Relaxed structures from a DFT study of a Si dangling bond (backed by three Si) near the interface of SiO2 on Si(001)

They can include metastable forms and reference structures, such as a clean host or a free molecule. Learned potentials proposed many of the starting structures, and made any amorphous part.

A reaction's end (FH7O87Si166), relaxed in r2SCAN:
261
Lattice="12.1738 0 0 0 12.1738 0 -0.3008 0.1299 29.8115" pbc="T T T"
O 0.969 8.326 0.013
O 5.977 6.087 0.11
Si 9.361 11.276 0.115
O 3.799 1.395 0.234
Si 2.466 8.957 0.406
Si 2.244 0.938 0.535
O 10.415 10.111 0.488
Si 4.493 5.562 0.645
Si 7.115 10.586 0.63
Si 5.279 1.926 0.707
Si 7.462 6.637 0.682
Si 11.721 7.706 0.656
Si 11.829 3.966 0.758
Si 9.496 3.293 0.945
O 9.876 0.324 1.03
Si 2.316 10.995 1.679
Si 3.517 7.349 1.83
Si 6.106 0.088 1.933
Si 1.1 2.474 1.916
Si 7.199 8.61 1.937
Si 10.901 9.462 1.937
Si 12.087 5.903 2.029
Si 4.817 3.746 2.077
Si 8.388 4.995 2.071
Si 9.641 1.401 2.244
Si 5.321 8.024 3.248
Si 0.514 10.438 3.171
Si 4.164 11.572 3.151
Si 2.903 3.157 3.307
Si 1.766 6.663 3.279
Si 9.032 9.111 3.341
Si 11.575 1.819 3.442
Si 6.622 4.303 3.435
Si 10.226 5.576 3.415
Si 7.787 0.694 3.453
Si 3.534 1.237 4.562
Si 1.119 8.571 4.556
Si 4.742 9.818 4.636
Si 10.866 3.697 4.709
Si 2.357 4.927 4.73
Si 5.977 6.198 4.661
Si 8.432 10.973 4.686
Si 12.123 12.141 4.719
Si 7.194 2.495 4.801
Si 9.639 7.368 4.78
Si 1.774 0.626 6.024
Si 5.319 1.847 6.028
Si 11.516 7.989 6.031
Si 2.923 9.171 5.985
Si 6.584 10.378 6.024
Si 10.259 11.577 6.048
Si 9.055 3.085 6.091
Si 0.514 4.321 6.058
Si 4.188 5.542 6.054
Si 7.788 6.751 6.075
Si 5.974 0.033 7.387
Si 9.662 1.241 7.408
Si 1.135 2.468 7.378
Si 4.767 3.688 7.392
Si 8.419 4.916 7.425
Si 12.092 6.15 7.402
Si 3.554 7.367 7.391
Si 7.192 8.572 7.425
Si 10.873 9.776 7.425
Si 2.349 10.982 7.39
Si 7.814 0.647 8.742
Si 11.487 1.868 8.753
Si 2.948 3.088 8.751
Si 6.591 4.281 8.769
Si 10.262 5.533 8.758
Si 1.742 6.737 8.761
Si 5.377 7.947 8.781
Si 9.036 9.158 8.779
Si 0.524 10.406 8.768
Si 4.163 11.583 8.758
Si -0.082 0.064 10.128
Si 3.553 1.254 10.103
Si 7.225 2.466 10.123
Si 10.889 3.702 10.116
Si 2.363 4.908 10.122
Si 5.977 6.101 10.144
Si 9.629 7.316 10.143
Si 1.113 8.56 10.104
Si 4.774 9.775 10.128
Si 8.427 11.007 10.11
Si 1.739 0.667 11.495
Si 5.384 1.85 11.456
Si 9.055 3.109 11.476
Si 0.559 4.283 11.483
Si 4.16 5.502 11.531
Si 7.808 6.686 11.517
Si 11.47 7.933 11.469
Si 2.939 9.145 11.455
Si 6.603 10.401 11.471
Si 10.252 11.633 11.466
Si 9.674 1.303 12.833
Si -0.041 6.107 12.82
Si 7.181 8.554 12.8
Si 10.825 9.773 12.78
Si 2.325 10.966 12.783
Si 5.989 12.226 12.838
Si 1.179 2.489 12.904
Si 4.798 3.642 12.857
Si 8.439 4.87 12.928
Si 3.523 7.354 12.865
Si 8.985 9.201 14.132
Si 0.492 10.326 14.105
Si 4.137 11.551 14.144
Si 7.824 0.747 14.17
Si 11.49 1.905 14.226
Si 10.351 5.513 14.198
Si 5.366 7.981 14.177
Si 3.045 3.013 14.297
Si 6.57 4.227 14.287
Si 1.729 6.7 14.262
Si 9.717 7.404 15.447
Si -0.104 12.155 15.434
Si 5.967 6.164 15.499
Si 8.366 11.068 15.451
Si 3.591 1.102 15.638
Si 2.501 4.894 15.611
Si 1.044 8.545 15.576
Si 4.771 9.782 15.567
Si 10.921 3.714 15.652
Si 7.146 2.393 15.754
Si 7.937 6.589 16.654
Si 10.277 11.439 16.741
Si 1.778 0.102 16.815
Si 2.827 9.349 16.837
Si 6.44 10.925 16.796
Si 8.882 3.553 16.895
Si 0.684 4.326 16.941
Si 11.244 8.461 16.908
Si 5.541 1.048 17.008
Si 4.3 5.571 17.031
O 8.285 5.064 17.139
O 10.728 9.957 17.276
O 2.321 10.82 17.336
O 0.405 5.784 17.613
H 4.792 4.343 17.726
H 10.031 0.152 17.909
O 7.839 7.623 17.912
O 1.275 0.769 18.211
O 1.055 3.356 18.203
O 3.061 8.42 18.183
O 6.886 10.157 18.193
O 9.214 3.097 18.435
O 11.34 7.839 18.417
Si 4.137 7.296 18.674
Si 7.025 8.669 18.825
Si 11.709 6.337 18.857
O 10.371 5.456 18.987
O 5.532 8.073 18.975
Si 1.601 2.097 19.055
Si 4.622 1.348 19.21
O 3.213 2.196 19.248
Si 9.668 4.139 19.602
O 4.337 12.02 19.8
O 5.649 2.126 20.196
O 0.414 6.311 20.192
O 3.716 6.712 20.155
O 7.837 8.785 20.213
O 0.803 1.972 20.455
O 10.767 3.395 20.484
O 8.407 4.635 20.453
H 2.145 11.006 20.589
O 6.073 5.72 20.811
O 8.033 1.478 21.103
H 2.412 7.936 21.113
O 8.717 11.136 21.051
Si 3.474 11.396 21.051
O 10.609 0.858 21.155
Si 11.551 2.188 21.184
Si 4.712 6.359 21.411
Si 6.574 2.025 21.521
Si 7.273 4.923 21.543
Si 8.14 9.697 21.516
Si 9.124 0.407 21.637
Si 0.546 6.91 21.684
O 4.227 10.112 21.684
O 1.723 8.01 21.782
O 6.732 3.514 22.134
O 11.329 7.614 22.088
O 3.359 0.368 22.194
O 5.075 7.713 22.203
O 6.747 9.828 22.315
O 4.014 5.249 22.353
O 9.235 9.061 22.5
O 5.882 1.06 22.634
O 0.802 5.637 22.65
Si 5.258 9.273 22.591
O 11.808 2.669 22.703
O 7.779 5.838 22.779
Si 4.357 1.127 23.207
O 3.933 2.681 23.188
O 10.009 4.623 23.193
Si 10.398 8.239 23.235
O 9.027 0.389 23.254
Si 3.896 4.226 23.605
Si 10.992 3.503 23.828
Si 8.965 5.659 23.871
O 9.711 7.068 24.125
Si 1.079 5.256 24.187
O 11.302 9.145 24.237
O 5.009 9.455 24.191
O 2.473 4.475 24.318
O 11.311 0.235 24.452
Si 9.838 0.891 24.553
O 10.014 2.487 24.598
O 4.268 0.42 24.668
O -0.086 4.27 24.742
O 5.063 4.51 24.698
O 1.715 11.982 24.933
O 1.126 6.62 25.043
O 4.856 7.067 25.082
O 8.406 5.098 25.268
Si 5.468 8.52 25.438
O 7.093 8.521 25.598
Si 0.242 12.158 25.587
Si 3.105 12.238 25.738
Si 4.994 5.653 25.844
Si 11.201 9.38 25.846
O 9.078 0.439 25.883
O 9.613 9.439 26.126
O -0.212 10.751 26.297
O 0.356 1.32 26.535
Si 1.12 7.342 26.48
O 2.294 8.45 26.515
O 11.884 8.13 26.649
Si 8.09 9.284 26.63
O 2.948 1.34 26.732
Si 7.781 5.073 26.75
O 6.325 5.794 26.731
O 3.308 10.953 26.692
O 3.707 5.347 26.76
O 7.47 10.768 26.829
O 4.841 8.949 26.877
F 10.236 3.525 27.09
O 7.387 3.582 27.209
Si 3.341 9.441 27.25
Si 8.293 12.118 27.181
Si 1.599 1.914 27.432
O 1.857 3.529 27.564
O 1.357 6.153 27.605
O 7.278 1.053 27.749
H 10.791 3.864 27.785
Si 2.534 4.996 27.791
O 8.742 5.896 27.771
O 8.17 8.491 28.036
Si 7.256 2.527 28.407
O 9.334 11.759 28.367
H 0.014 5.203 28.627
Si 8.737 7.168 28.799
O 3.022 9.37 28.84
O 1.276 1.228 28.868
O 11.737 4.405 28.941
O 5.85 2.594 29.231
H 6.024 10.498 29.201
O 3.176 5.157 29.269
O 10.271 7.438 29.336
O 8.494 2.817 29.397

A reaction's end (FH7O87Si166), relaxed in r2SCAN:
261
Lattice="12.1738 0 0 0 12.1738 0 -0.3008 0.1299 29.8115" pbc="T T T"
O 0.944 8.316 0.018
O 5.956 6.079 0.126
Si 9.35 11.259 0.107
O 3.812 1.391 0.222
Si 2.445 8.939 0.393
Si 2.26 0.925 0.534
O 10.405 10.097 0.485
Si 4.469 5.546 0.649
Si 7.104 10.573 0.63
Si 5.29 1.925 0.709
Si 7.432 6.636 0.706
Si 11.706 7.678 0.651
Si 11.866 3.912 0.831
Si 9.514 3.285 0.932
O 9.862 0.315 1.015
Si 2.315 10.979 1.671
Si 3.502 7.34 1.827
Si 6.104 0.08 1.933
Si 10.891 9.441 1.932
Si 1.12 2.423 1.965
Si 12.087 5.888 2.036
Si 7.181 8.607 1.954
Si 4.813 3.736 2.083
Si 8.386 4.979 2.061
Si 9.637 1.387 2.235
Si 4.16 11.562 3.149
Si 0.507 10.423 3.164
Si 2.914 3.141 3.331
Si 1.761 6.657 3.284
Si 5.302 8.015 3.253
Si 9.025 9.101 3.343
Si 6.622 4.29 3.433
Si 10.222 5.558 3.415
Si 7.786 0.683 3.451
Si 11.564 1.788 3.457
Si 3.537 1.219 4.573
Si 1.115 8.563 4.558
Si 4.734 9.81 4.641
Si 10.861 3.68 4.711
Si 2.353 4.92 4.735
Si 5.974 6.187 4.657
Si 8.429 10.962 4.688
Si 12.117 12.113 4.728
Si 7.193 2.483 4.801
Si 9.634 7.354 4.778
Si 1.769 0.612 6.027
Si 5.321 1.834 6.034
Si 11.511 7.978 6.03
Si 2.917 9.165 5.989
Si 6.579 10.369 6.024
Si 9.051 3.072 6.094
Si 0.509 4.309 6.058
Si 4.187 5.533 6.055
Si 7.784 6.741 6.074
Si 10.252 11.56 6.056
Si 9.659 1.23 7.411
Si 1.132 2.457 7.378
Si 4.765 3.678 7.393
Si 8.416 4.906 7.424
Si 12.088 6.14 7.4
Si 3.552 7.359 7.391
Si 7.189 8.563 7.424
Si 10.868 9.761 7.43
Si 2.345 10.972 7.396
Si 5.974 12.196 7.392
Si 7.812 0.638 8.745
Si 11.484 1.859 8.755
Si 2.945 3.08 8.75
Si 6.588 4.273 8.769
Si 10.258 5.525 8.757
Si 1.74 6.729 8.759
Si 5.374 7.94 8.78
Si 9.031 9.148 8.782
Si 0.519 10.397 8.77
Si 4.161 11.576 8.76
Si -0.085 0.056 10.129
Si 3.551 1.249 10.103
Si 7.223 2.459 10.123
Si 10.887 3.696 10.115
Si 2.361 4.902 10.121
Si 5.975 6.095 10.143
Si 9.626 7.307 10.144
Si 1.112 8.551 10.104
Si 4.773 9.767 10.128
Si 8.425 10.999 10.112
Si 1.737 0.661 11.493
Si 5.382 1.846 11.456
Si 9.053 3.104 11.474
Si 0.557 4.278 11.482
Si 4.158 5.496 11.53
Si 7.804 6.68 11.517
Si 11.468 7.927 11.467
Si 2.937 9.138 11.454
Si 6.6 10.395 11.471
Si 10.249 11.627 11.467
Si 9.673 1.3 12.83
Si -0.042 6.103 12.819
Si 7.178 8.549 12.799
Si 10.822 9.766 12.778
Si 2.324 10.961 12.781
Si 5.986 12.222 12.836
Si 1.178 2.484 12.901
Si 4.798 3.639 12.858
Si 8.437 4.866 12.927
Si 3.522 7.348 12.866
Si 8.981 9.197 14.13
Si 0.491 10.322 14.099
Si 4.135 11.548 14.144
Si 7.821 0.747 14.165
Si 11.489 1.904 14.221
Si 10.348 5.513 14.195
Si 5.365 7.978 14.178
Si 3.045 3.009 14.295
Si 6.57 4.227 14.287
Si 1.728 6.695 14.261
Si 9.713 7.402 15.447
Si 8.364 11.068 15.443
Si -0.105 12.152 15.425
Si 5.972 6.165 15.502
Si 3.59 1.099 15.637
Si 10.92 3.716 15.646
Si 2.502 4.888 15.61
Si 1.044 8.544 15.57
Si 4.77 9.78 15.569
Si 7.143 2.391 15.751
Si 7.939 6.59 16.666
Si 10.274 11.442 16.731
Si 1.773 0.098 16.809
Si 2.824 9.347 16.836
Si 6.442 10.927 16.791
Si 8.883 3.551 16.887
Si 0.682 4.326 16.938
Si 11.243 8.465 16.898
Si 5.539 1.048 17.008
Si 4.302 5.569 17.027
O 8.28 5.059 17.139
O 10.724 9.96 17.267
O 2.318 10.818 17.335
O 0.415 5.79 17.603
H 4.794 4.346 17.729
H 10.028 0.157 17.898
O 7.848 7.619 17.93
O 1.259 0.767 18.2
O 1.038 3.355 18.204
O 3.056 8.414 18.179
O 6.902 10.162 18.184
O 9.229 3.091 18.421
O 11.343 7.846 18.406
Si 4.144 7.298 18.663
Si 11.713 6.345 18.842
Si 7.03 8.678 18.828
Si 1.588 2.091 19.048
O 10.374 5.461 18.958
O 5.53 8.091 18.956
Si 4.613 1.353 19.208
O 3.199 2.192 19.231
Si 9.688 4.139 19.58
O 4.339 12.026 19.805
O 3.745 6.705 20.146
O 5.616 2.152 20.2
O 0.408 6.321 20.181
O 7.82 8.811 20.226
O 8.437 4.618 20.448
O 0.801 1.955 20.454
O 10.802 3.412 20.457
H 2.159 10.996 20.607
O 6.143 5.771 20.788
O 10.576 0.85 21.059
O 8.005 1.496 21.063
Si 11.53 2.166 21.149
H 2.44 7.931 21.101
O 8.683 11.158 21.111
Si 3.486 11.4 21.063
Si 4.761 6.364 21.389
Si 6.558 2.049 21.512
Si 7.311 4.938 21.534
Si 8.137 9.699 21.542
Si 9.106 0.448 21.621
Si 0.567 6.919 21.671
O 1.732 8.034 21.745
O 4.256 10.127 21.698
O 6.73 3.539 22.12
O 11.357 7.605 22.12
O 3.365 0.376 22.2
O 5.077 7.714 22.206
O 4.112 5.216 22.312
O 6.762 9.803 22.374
O 9.263 9.058 22.483
O 5.883 1.084 22.638
O 0.864 5.634 22.61
Si 5.261 9.266 22.613
O 11.715 2.58 22.691
O 7.845 5.832 22.769
O 9.052 0.554 23.239
Si 4.359 1.137 23.218
O 3.929 2.688 23.212
Si 10.415 8.246 23.248
O 10.062 4.627 23.288
Si 3.978 4.243 23.596
Si 11.047 3.48 23.856
Si 8.991 5.673 23.908
O 9.712 7.093 24.146
Si 1.152 5.277 24.151
O 11.297 9.174 24.248
O 4.985 9.428 24.21
O 2.591 4.604 24.316
O 11.3 0.225 24.461
Si 9.856 0.936 24.579
O 0.108 4.145 24.65
O 4.263 0.426 24.677
O 5.142 4.505 24.699
O 10.118 2.52 24.764
O 1.08 6.634 25.011
O 1.704 11.988 24.952
O 4.826 7.038 25.118
O 8.332 5.147 25.274
Si 5.44 8.494 25.46
O 7.067 8.495 25.62
Si 0.23 12.159 25.602
Si 3.097 12.249 25.75
O 9.052 0.443 25.872
Si 4.977 5.618 25.869
Si 11.186 9.392 25.859
O 9.592 9.442 26.128
O -0.238 10.767 26.323
O 2.256 8.493 26.448
O 0.332 1.327 26.55
Si 1.096 7.35 26.457
O 10.993 5.226 26.593
Si 8.07 9.279 26.63
O 2.932 1.36 26.734
O 11.874 8.157 26.662
O 3.309 10.971 26.709
H 11.64 4.533 26.751
Si 7.739 5.095 26.762
O 3.716 5.237 26.78
O 6.278 5.779 26.8
O 7.444 10.765 26.814
O 4.809 8.94 26.889
O 7.45 3.569 27.196
Si 3.302 9.442 27.229
Si 8.274 12.107 27.171
Si 1.582 1.925 27.438
H 10.665 5.459 27.464
O 1.786 3.545 27.555
O 1.435 6.22 27.587
O 7.272 1.05 27.752
Si 2.501 5.002 27.802
O 8.681 5.897 27.82
O 8.151 8.507 28.05
Si 7.28 2.526 28.407
O 9.316 11.74 28.356
Si 8.693 7.188 28.83
O 2.977 9.352 28.818
O 1.274 1.236 28.877
F -0.243 4.307 29.091
H 6.008 10.482 29.205
O 5.891 2.611 29.253
O 3.156 5.126 29.284
O 10.24 7.414 29.344
O 8.555 2.81 29.358

A reaction's end (FH7O87Si166), relaxed in r2SCAN:
261
Lattice="12.1738 0 0 0 12.1738 0 -0.3008 0.1299 29.8115" pbc="T T T"
F 1.575 5.922 0.11
O 6.023 6.097 0.121
O 0.881 8.456 0.075
Si 9.335 11.271 0.14
O 3.786 1.403 0.238
Si 2.425 8.969 0.41
O 10.379 10.107 0.528
Si 2.24 0.926 0.56
Si 4.529 5.544 0.584
Si 7.091 10.582 0.645
Si 5.271 1.929 0.715
Si 7.489 6.646 0.717
Si 11.686 7.721 0.701
Si 11.756 3.926 0.845
O 9.849 0.327 1.045
Si 9.45 3.272 0.976
Si 2.312 10.993 1.705
Si 3.485 7.315 1.782
Si 6.085 0.087 1.945
Si 1.076 2.456 1.943
Si 7.182 8.614 1.962
Si 10.863 9.465 1.982
Si 4.797 3.754 2.071
Si 8.364 4.986 2.105
Si 12.006 5.903 2.082
Si 9.61 1.386 2.275
Si 5.277 8.012 3.23
Si 0.494 10.44 3.189
Si 4.147 11.577 3.171
Si 2.885 3.164 3.312
Si 1.734 6.658 3.27
Si 6.586 4.303 3.449
Si 8.997 9.122 3.379
Si 7.756 0.686 3.477
Si 11.546 1.811 3.47
Si 10.177 5.574 3.476
Si 3.516 1.246 4.573
Si 1.103 8.566 4.562
Si 4.72 9.807 4.638
Si 10.839 3.691 4.739
Si 2.332 4.936 4.733
Si 5.946 6.205 4.666
Si 8.401 10.975 4.72
Si 12.104 12.136 4.741
Si 7.168 2.497 4.814
Si 9.597 7.377 4.818
Si 1.756 0.633 6.037
Si 5.296 1.852 6.043
Si 11.496 7.99 6.04
Si 2.901 9.173 5.993
Si 6.551 10.374 6.042
Si 9.027 3.08 6.111
Si 0.496 4.322 6.069
Si 4.162 5.546 6.06
Si 7.747 6.757 6.098
Si 10.237 11.578 6.069
Si 5.948 0.035 7.399
Si 9.64 1.241 7.426
Si 1.118 2.474 7.39
Si 4.746 3.695 7.402
Si 8.395 4.919 7.436
Si 12.074 6.153 7.41
Si 3.534 7.371 7.4
Si 7.163 8.576 7.447
Si 10.855 9.775 7.439
Si 2.332 10.986 7.397
Si 7.791 0.647 8.752
Si 11.469 1.874 8.763
Si 2.93 3.096 8.762
Si 6.569 4.286 8.779
Si 10.242 5.538 8.764
Si 1.724 6.743 8.769
Si 5.351 7.953 8.798
Si 9.016 9.16 8.79
Si 0.507 10.412 8.776
Si 4.141 11.59 8.771
Si -0.098 0.07 10.135
Si 3.536 1.264 10.112
Si 7.207 2.471 10.129
Si 10.874 3.711 10.121
Si 2.349 4.916 10.132
Si 1.099 8.566 10.112
Si 4.755 9.783 10.141
Si 8.409 11.011 10.119
Si 5.96 6.107 10.155
Si 9.613 7.32 10.151
Si 1.722 0.676 11.501
Si 5.37 1.859 11.463
Si 9.04 3.117 11.477
Si 0.544 4.292 11.488
Si 4.146 5.509 11.541
Si 7.793 6.692 11.525
Si 11.455 7.939 11.473
Si 2.922 9.152 11.465
Si 6.586 10.409 11.48
Si 10.235 11.64 11.47
Si 5.977 0.065 12.844
Si 9.661 1.314 12.832
Si -0.052 6.117 12.827
Si 7.166 8.562 12.804
Si 10.81 9.78 12.781
Si 2.31 10.976 12.787
Si 1.166 2.5 12.907
Si 4.792 3.652 12.865
Si 8.43 4.877 12.933
Si 3.512 7.362 12.875
Si 8.971 9.209 14.131
Si 0.478 10.336 14.104
Si 4.124 11.563 14.145
Si 7.814 0.765 14.172
Si 11.476 1.915 14.224
Si 10.342 5.52 14.204
Si 5.356 7.99 14.186
Si 3.036 3.024 14.296
Si 6.567 4.238 14.295
Si 1.717 6.71 14.269
Si 9.707 7.414 15.445
Si 8.358 11.081 15.441
Si -0.119 12.167 15.43
Si 5.973 6.176 15.508
Si 3.578 1.115 15.635
Si 2.498 4.903 15.611
Si 1.034 8.562 15.577
Si 4.761 9.797 15.568
Si 10.915 3.72 15.656
Si 7.145 2.409 15.766
Si 7.94 6.603 16.673
Si 10.262 11.456 16.736
Si 1.76 0.124 16.81
Si 2.814 9.377 16.833
Si 6.436 10.943 16.784
Si 8.886 3.568 16.915
Si 0.682 4.332 16.939
Si 11.23 8.48 16.899
Si 5.532 1.057 16.997
Si 4.297 5.59 17.025
O 8.291 5.08 17.164
O 10.711 9.974 17.274
O 2.305 10.845 17.339
O 0.386 5.805 17.573
H 4.781 4.374 17.747
H 10.013 0.169 17.903
O 7.854 7.645 17.928
O 1.245 0.8 18.198
O 1.055 3.391 18.227
O 3.057 8.45 18.178
O 6.902 10.189 18.183
O 11.321 7.855 18.406
O 9.239 3.11 18.451
Si 4.147 7.331 18.645
Si 11.719 6.359 18.834
Si 7.035 8.704 18.822
O 10.398 5.462 19.012
O 5.538 8.112 18.951
Si 1.596 2.112 19.056
Si 4.616 1.334 19.196
O 3.209 2.185 19.241
Si 9.698 4.144 19.622
O 4.34 12.006 19.794
O 0.47 6.356 20.136
O 3.745 6.739 20.124
O 5.646 2.116 20.176
O 7.828 8.839 20.219
O 0.818 1.976 20.468
O 10.791 3.403 20.515
O 8.441 4.64 20.478
H 2.168 10.953 20.585
O 6.125 5.756 20.806
Si 3.492 11.363 21.045
O 8.035 1.476 21.074
H 2.45 7.958 21.111
O 10.619 0.859 21.152
Si 11.567 2.183 21.201
O 8.728 11.147 21.184
Si 4.733 6.361 21.37
Si 6.575 2.018 21.495
Si 7.293 4.922 21.551
Si 0.587 6.912 21.642
Si 8.143 9.688 21.56
Si 9.135 0.45 21.672
O 4.263 10.092 21.686
O 1.764 8.006 21.786
O 6.722 3.509 22.104
O 11.368 7.602 22.065
O 3.364 0.329 22.192
O 4.008 5.202 22.224
O 5.065 7.683 22.23
O 6.76 9.781 22.381
O 9.24 8.991 22.496
O 5.892 1.045 22.61
O 0.828 5.598 22.56
Si 5.259 9.241 22.621
O 11.82 2.62 22.738
O 7.801 5.795 22.819
O 3.933 2.658 23.14
Si 4.367 1.109 23.183
O 10.021 4.543 23.209
Si 10.431 8.202 23.219
O 9.055 0.585 23.287
Si 3.937 4.216 23.502
Si 11.064 3.498 23.867
Si 9.008 5.613 23.883
Si 1.147 5.291 24.105
O 9.778 7.01 24.11
O 2.533 4.5 24.242
O 11.307 9.13 24.222
O 4.988 9.415 24.219
O 11.32 0.194 24.47
O 5.171 4.54 24.51
Si 9.892 0.936 24.615
O 4.282 0.429 24.659
O -0.011 4.326 24.721
O 10.189 2.514 24.801
O 1.202 6.701 24.88
O 1.735 11.951 24.955
O 4.803 7.04 25.145
O 8.503 5.059 25.306
Si 5.452 8.487 25.473
O 7.081 8.481 25.607
Si 0.257 12.104 25.6
Si 3.132 12.242 25.739
Si 5.039 5.568 25.755
Si 11.222 9.321 25.838
O 9.101 0.453 25.916
O 9.633 9.356 26.137
O -0.202 10.699 26.301
Si 1.216 7.349 26.359
O 2.319 8.528 26.419
O 0.361 1.27 26.555
O 3.803 5.005 26.605
O -0.228 8.066 26.593
Si 8.1 9.24 26.628
O 2.963 1.36 26.718
O 6.351 5.739 26.665
O 3.367 10.989 26.722
Si 7.808 5.054 26.759
O 7.503 10.739 26.801
O 4.848 8.946 26.913
O 7.469 3.544 27.21
Si 3.345 9.462 27.249
Si 8.297 12.094 27.192
Si 1.61 1.867 27.445
O 1.579 6.13 27.382
O 1.772 3.503 27.615
Si 2.639 4.922 27.696
O 7.268 1.025 27.752
O 8.745 5.869 27.802
O 8.151 8.459 28.04
Si 7.259 2.499 28.417
H 0.006 3.944 28.431
O 9.324 11.742 28.389
Si 8.747 7.158 28.822
O 2.955 9.367 28.819
O 1.279 1.188 28.879
O 11.784 4.555 29.067
O 3.434 5.063 29.095
O 5.854 2.584 29.233
H 6.005 10.493 29.211
O 10.27 7.463 29.343
O 8.506 2.786 29.399
H 0.609 5.535 29.401
